First-principles data

Al2Mo3RuTc4 [P4/mmm, No. 123] was studied in DFT-PBEsol, where its bulk modulus B0 equals 258 GPa. Within r²SCAN+U+rVV10, CrF6Mo [R-3, No. 148] is found to have a bulk modulus B0 of 44 GPa. NiRuSi4 [P4/mmm, No. 123] was studied in DFT-r2SCAN, where its bulk modulus B0 equals 171 GPa. CdMg2Se4Zn [I-42m, No. 121] was studied in r²SCAN+rVV10, where its bulk modulus B0 equals 55 GPa. Within DFT-r2SCAN, As7Si11 [P2/m, No. 10] is found to have a bulk modulus B0 of 23 GPa. Within r²SCAN+rVV10, BeKO9P3 [P212121, No. 19] is found to have a bulk modulus B0 of 38 GPa. CuLi2Sb [P63/mmc, No. 194] was studied in DFT-r2SCAN, where its bulk modulus B0 equals 46 GPa. Al7Si [Fm-3m, No. 225] was studied in DFT-r2SCAN, where its bulk modulus B0 equals 91 GPa. In4RaSe7 [C2/c, No. 15] was studied in DFT-r2SCAN, where its bulk modulus B0 equals 22 GPa. Bi3Na2Tl [P-3m1, No. 164] was studied in r²SCAN+rVV10, where its bulk modulus B0 equals 22 GPa. Within DFT-r2SCAN, CmTiO3 [Pnma] is found to have a bulk modulus B0 of 189 GPa. Within DFT-r2SCAN, Cu7La6O14Sc [R-3, No. 148] is found to have a bulk modulus B0 of 112 GPa. Within DFT-r2SCAN, Cu4Si [P213, No. 198] is found to have a bulk modulus B0 of 164 GPa. Within r²SCAN+rVV10, GaIn15N16O4Zn4 [P1, No. 1] is found to have a bulk modulus B0 of 139 GPa. Within DFT-PBEsol, C2NNbZr2 [Immm, No. 71] is found to have a bulk modulus B0 of 273 GPa. BeGa2N4Sn [I-42m, No. 121] was studied in r²SCAN+rVV10, where its bulk modulus B0 equals 185 GPa.